Computed values

orthorhombic SnSi2O6 (C222, No. 21) (ordered, space group C222, 33% unlike pairs) was studied in DFT-LDA (remark: doubtful: it includes the strain energy of another functional's geometry), where its energy relative to the C222 order with 67% unlike pairs equals 4.048 meV/atom.